Compound; Space group; Method; DD-r2SCANH minimum direct gap minus fundamental gap [eV]
Co₂CaO₄; P4₁22; DD-r2SCANH; 0.00
Ga₃CsTe₈Cl₁₂; P1; DD-r2SCANH with spin-orbit coupling; 0.00
phosphoryl nitride; P6̄; DD-r2SCANH; 0.20
dicalcium hexaborate; P4bm; DD-r2SCANH; 0.28
aluminum trifluoride; Pnma; DD-r2SCANH; 0.01
Rb₃MnGa₂O₁₀H₄; P2; DD-r2SCANH with spin-orbit coupling; 0.00
LuZrO3F; R-3m; DD-r2SCANH with spin-orbit coupling; 0.26
AlPO4; I-42m; DD-r2SCANH; 0.85
NaAgF2; R-3m; DD-r2SCANH with spin-orbit coupling; 0.37
VAl₃O₇; R3; DD-r2SCANH; 0.18
LuSbO4; P2/c; DD-r2SCANH with spin-orbit coupling; 0.06
tellurium(VI) oxide; C2/c; DD-r2SCANH with spin-orbit coupling; 0.22
aluminium oxide; Cmc2₁; DD-r2SCANH; 0.00
H₁₂O₂KV₃F₂₄; R3̄; DD-r2SCANH; 0.00
barium monoxide; I4̄3d; DD-r2SCANH with spin-orbit coupling; 0.00
Zr₂Lu₂O₇; Amm2; DD-r2SCANH with spin-orbit coupling; 0.02
In₂GeTe₄; I4̄; DD-r2SCANH with spin-orbit coupling; 0.51
zinc aluminum selenide; P4̄2c; DD-r2SCANH with spin-orbit coupling; 0.07
Sn₃Co₂Te₃; R3̄; DD-r2SCANH with spin-orbit coupling; 0.03
bismuth orthoniobate; Cc; DD-r2SCANH with spin-orbit coupling; 0.18
anhydrite (calcium sulphate); Cmcm; DD-r2SCANH; 0.52
Al4Si4C7; R-3m; DD-r2SCANH; 0.72
GaBiO₃; P4mm; DD-r2SCANH with spin-orbit coupling; 0.82
InCdMgCuSe₄; Pc; DD-r2SCANH with spin-orbit coupling; 0.00
InSe; I4/m; DD-r2SCANH with spin-orbit coupling; 0.04
MoZnBa₂O₆; Pmc2₁; DD-r2SCANH with spin-orbit coupling; 0.08
Bi2O3; R-3c; DD-r2SCANH with spin-orbit coupling; 0.46
aluminium azide; R3̄; DD-r2SCANH; 0.52
scandium orthoarsenate; I4₁md; DD-r2SCANH with spin-orbit coupling; 0.00
LiAlGeSe4; I-4; DD-r2SCANH with spin-orbit coupling; 0.47
monazite-type yttrium orthophosphate; -; DD-r2SCANH with spin-orbit coupling; 0.01
calcium metaborate; P2₁/c; DD-r2SCANH; 0.00